| Compound | Case | Method | Remark | Result |
|---|---|---|---|---|
| amorphous Al2O3 (7.2 F nm⁻²) | ligand transfer F* + SiHCl(CH3)2 → H* + SiFCl(CH3)2, which hands H to a top Al atom (originally bonded to 2 O and 2 F), cell area 1.11 nm² | transition-state theory on ωB97M-V//r²SCAN+rVV10 | r2SCAN+rVV10 missed its lab check on barriers; one patch of a glass that a learned potential made; the barrier may be largely the molecule's release from another site; the surface is metastable, as it has a lower form | log10 r (r in s⁻¹ per free site) from the gas phase at 1 Torr, 150 °C -5.3; log10 r (r in s⁻¹ per free site) from the gas phase at 1 Torr, 250 °C -4.3; log10 r (r in s⁻¹ per free site) from the gas phase at 1 Torr, 350 °C -3.6; log10(k/s⁻¹) from the adsorbed state at 150 °C -2.9; log10(k/s⁻¹) from the adsorbed state at 250 °C 0.0; log10(k/s⁻¹) from the adsorbed state at 350 °C 2.0 |
| clean (001) surface of silicon with 2×1 periodicity | reaction Si3H8(g) → SiH(SiH3)2* + H* (dissociative adsorption) at neighbouring atoms of two dimers in one row (bare Si and bare Si), surface supercell of 2.36 nm² | transition-state theory on r²SCAN+rVV10 | this method missed its lab check on barriers; a barrierless path may exist; a state with two lone dangling bonds may have a lower, spin-polarized form | log10 r (r in s⁻¹ per free site), from the gas phase at 1 Torr and 400 °C 3.0; log10 r (r in s⁻¹ per free site), from the gas phase at 1 Torr and 600 °C 2.5; log10 r (r in s⁻¹ per free site), from the gas phase at 1 Torr and 800 °C 2.3; log10 r (r in s⁻¹ per free site), from the gas phase at 1 Torr and 1000 °C 2.2; log10(k/s⁻¹) from the adsorbed state at 400 °C 9.7; log10(k/s⁻¹) from the adsorbed state at 600 °C 10.4 |
| NH2/NH-terminated β-Si3N4(0001) (6.0 and 6.0 nm⁻², respectively) | etch step (*N)2(*NH)Si(NH2) + HF(g) → (*N)2(*NH)SiF + NH3(g) (HF replacing NH2), cell area 1.50 nm² | transition-state theory on rev-vdW-DF2//r²SCAN+rVV10 | r2SCAN+rVV10 missed its lab check on barriers | log10 r (r in s⁻¹ per free site) from the gas phase at 1 Torr, 250 °C -1.8; log10 r (r in s⁻¹ per free site) from the gas phase at 1 Torr, 600 °C -0.1; log10(k/s⁻¹) from the adsorbed state at 25 °C -6.7; log10(k/s⁻¹) from the adsorbed state at 250 °C 1.6; log10(k/s⁻¹) from the adsorbed state at 600 °C 5.9 |
| hydrogen-passivated germanium (111) surface | reaction SiH2Cl2(g) + H* → SiHCl2* + H2(g) (exchange with a surface group; the two bonds swap partners) at a surface Ge atom, surface supercell of 1.25 nm² | transition-state theory on RPBE//r²SCAN+rVV10 | not checked against measurements | log10 r (r in s⁻¹ per free site), from the gas phase at 1 Torr and 300 °C -20.7; log10 r (r in s⁻¹ per free site), from the gas phase at 1 Torr and 400 °C -17.3; log10 r (r in s⁻¹ per free site), from the gas phase at 1 Torr and 500 °C -14.7 |
| (2×1)-reconstructed Si0.5Ge0.5(100) surface with each dimer atom terminated by one chlorine atom | etch step (*Ge)(*Si)GeCl2 + HCl(g) → (*Si)GeCl3 + *GeH (HCl breaking the Ge-Ge back bond; once the site has reacted with 1 HCl), at the Ge that starts bonded to Cl at 2.17, Cl at 2.18, Si at 2.41 and Ge at 2.45 Å, whose 2.45 Å bond breaks, 1.22 nm² cell | transition-state theory on HSE06-D3(BJ)//r²SCAN+rVV10 with a ωB97M-V cluster correction | r2SCAN+rVV10 missed its lab check on barriers; includes the strain of a crowded layer; one random arrangement of the alloy | log₁₀ of the barrier-crossing rate (s⁻¹ per free site) from the gas phase at 25 °C and 1 Torr -31.2; log₁₀ of the barrier-crossing rate (s⁻¹ per free site) from the gas phase at 250 °C and 1 Torr -16.7; log₁₀ of the barrier-crossing rate (s⁻¹ per free site) from the gas phase at 600 °C and 1 Torr -8.9; log10(k/s⁻¹) for barrier crossing from the adsorbed state at 25 °C -25.1; log10(k/s⁻¹) for barrier crossing from the adsorbed state at 250 °C -9.6 |
| a-SiO2 (4.1 F/nm²) | etch step (*O)2SiF2 + COF2(g) → (*O)SiF3 + *OCOF (COF2 breaking the Si-O back bond), Si site, starting coordination 2 F (1.56, 1.58 Å) + 2 O (1.60, 1.61 Å), rupture of the 1.61 Å bond, lateral cell area 1.45 nm² | transition-state theory on r²SCAN+rVV10 | this method missed its lab check on barriers; one patch of a glass that a learned potential made; one site of one small amorphous model; the surface is metastable, as it has a lower form | log₁₀ of the barrier-crossing rate (s⁻¹ per free site) from the gas phase at 25 °C and 1 Torr -22.3; log₁₀ of the barrier-crossing rate (s⁻¹ per free site) from the gas phase at 250 °C and 1 Torr -12.4; log₁₀ of the barrier-crossing rate (s⁻¹ per free site) from the gas phase at 600 °C and 1 Torr -7.0; log10(k/s⁻¹) for barrier crossing from the adsorbed state at 25 °C -17.4; log10(k/s⁻¹) for barrier crossing from the adsorbed state at 250 °C -5.3; log10(k/s⁻¹) for barrier crossing from the adsorbed state at 600 °C 1.1 |
| (10-14) surface of NiCl2 | ligand transfer Cl* + CF3COOH → CF3COO* + HCl, which hands CF3COO to a top Ni atom (originally bonded to 5 Cl), cell area 1.44 nm² | transition-state theory on rev-vdW-DF2//r²SCAN+rVV10 | r2SCAN+rVV10 missed its lab check on barriers; a lower path may exist; the products lie above the transition state | log10 r (r in s⁻¹ per free site) from the gas phase at 1 Torr, 150 °C -2.5; log10 r (r in s⁻¹ per free site) from the gas phase at 1 Torr, 250 °C -2.0; log10 r (r in s⁻¹ per free site) from the gas phase at 1 Torr, 350 °C -1.6; log10(k/s⁻¹) from the adsorbed state at 150 °C 1.6; log10(k/s⁻¹) from the adsorbed state at 250 °C 3.7; log10(k/s⁻¹) from the adsorbed state at 350 °C 5.2 |
| fluorinated (-111) facet of m-ZrO2 carrying 18.0 F per square nanometre | ligand transfer F* + GaCl3 → Cl* + GaFCl2, which hands Cl to a top Zr atom (originally bonded to 5 F and 3 O), cell area 1.33 nm² | transition-state theory on ωB97M-V//r²SCAN+rVV10 | r2SCAN+rVV10 missed its lab check on barriers; a higher saddle may lie on the way; a lower path may exist; other bonds change too; the barrier may be largely the molecule's release from another site; the products lie above the transition state; the starting site has a lower form; the surface is metastable, as it has a lower form | log10 r (r in s⁻¹ per free site) from the gas phase at 1 Torr, 150 °C 3.1; log10 r (r in s⁻¹ per free site) from the gas phase at 1 Torr, 250 °C 2.7; log10 r (r in s⁻¹ per free site) from the gas phase at 1 Torr, 350 °C 2.3; log10(k/s⁻¹) from the adsorbed state at 150 °C 3.8; log10(k/s⁻¹) from the adsorbed state at 250 °C 5.5; log10(k/s⁻¹) from the adsorbed state at 350 °C 6.6 |
| H-covered In0.5Ga0.5P(001), 2×2 reconstructed | reaction Zn(CH3)2(g) + H* → ZnCH3* + CH4(g) (exchange with a surface group; the molecule's C atom bonds to the surface group's H atom, and the rest of the molecule stays on the surface) at a surface P atom, every dimer bearing a single H, lateral cell area of 1.28 nm² | transition-state theory on ωB97M-V//r²SCAN+rVV10 | not checked against measurements; one random arrangement of the alloy | log10 r (r in s⁻¹ per free site), from the gas phase at 1 Torr and 400 °C -3.1; log10 r (r in s⁻¹ per free site), from the gas phase at 1 Torr and 550 °C -2.1; log10 r (r in s⁻¹ per free site), from the gas phase at 1 Torr and 700 °C -1.4; log10(k/s⁻¹) from the adsorbed state at 400 °C 3.8; log10(k/s⁻¹) from the adsorbed state at 550 °C 5.5; log10(k/s⁻¹) from the adsorbed state at 700 °C 6.6 |
| otherwise clean GaN(10-10) | reaction N2H4(g) + H* → N2H3* + H2(g) (exchange with a surface group; the molecule's H atom bonds to the surface group's H atom, and the rest of the molecule stays on the surface) at a surface Ga atom, 1.32 nm² cell | transition-state theory on r²SCAN+rVV10 | not checked against measurements; the barrier may be largely the molecule's release from another site | log10 r (r in s⁻¹ per free site), from the gas phase at 1 Torr and 700 °C 1.8; log10 r (r in s⁻¹ per free site), from the gas phase at 1 Torr and 900 °C 1.7; log10 r (r in s⁻¹ per free site), from the gas phase at 1 Torr and 1100 °C 1.8; log10(k/s⁻¹) from the adsorbed state at 700 °C 3.0; log10(k/s⁻¹) from the adsorbed state at 900 °C 4.8; log10(k/s⁻¹) from the adsorbed state at 1100 °C 6.1 |
| W(110), with half a layer of O in threefold hollows (2×1) | etch step *W + *OH + HCl(g) → *W-Cl + H2O(g) (HCl turning OH into H2O; once the site has reacted with 1 HCl), cell area 1.13 nm² | transition-state theory on RPBE//r²SCAN+rVV10 | not checked against measurements; a lower path may exist | log10 r (r in s⁻¹ per free site) from the gas phase at 1 Torr, 25 °C -2.5; log10 r (r in s⁻¹ per free site) from the gas phase at 1 Torr, 250 °C -0.3; log10 r (r in s⁻¹ per free site) from the gas phase at 1 Torr, 600 °C 1.0 |
| clean amorphous HfO2 surface | etch step CH3F(g) → CH3 (on 1 O) + F (on 1 Hf) (CH3F breaking its C-F bond), cell area 1.19 nm² | transition-state theory on HSE06-D3(BJ)//r²SCAN+rVV10 | not checked against measurements; one patch of a glass that a learned potential made | log10 r (r in s⁻¹ per free site) from the gas phase at 1 Torr, 250 °C -1.6; log10 r (r in s⁻¹ per free site) from the gas phase at 1 Torr, 600 °C -0.1; log10(k/s⁻¹) from the adsorbed state at 25 °C -8.2; log10(k/s⁻¹) from the adsorbed state at 250 °C 0.5; log10(k/s⁻¹) from the adsorbed state at 600 °C 5.2 |